DFT results

orthorhombic VHf2TaSi4 in Pmmm, no. 47, under an applied pressure of 3 GPa by r²SCAN => longest V–X distance (X = first-shell neighbor) 2.519 Å, dilatation ΔV/V -1.981 %
tetragonal NaCaIrH6 in P4/nmm, no. 129, (001) plane strained biaxially by +1.6% by HSE => me* 0.53 m_0
cubic arsenic monosulfide in Fm-3m, no. 225 by r²SCAN => electronic DOS in a window of about ±0.2 eV centered on the Fermi energy 0.587 states/eV per atom, average vF 12.12 10⁵ m/s
Pd8Zn2P in C2/m by GGA-PBEsol => volume per atom 14.4 A^3/atom
triclinic C10H14N4NiO10 in P-1, no. 2, under an applied pressure of 2 GPa by HSEsol => calculated band gap Eg 3.88 eV
cubic Na2LiFeH6 in Fm-3m, no. 225 by r2SCAN+SOC => total magnetic moment per atom 0.10 Bohr magnetons per atom
Y2Se3 in R-3 by B3LYP => calculated band gap Eg 3.10 eV
orthorhombic CdSnMg2O4 in Pmm2, no. 25 by r2SCAN+rVV10 (remark: doubtful: the gap is so narrow that the bands may be crossed or inverted) => calculated band gap Eg 0.13 eV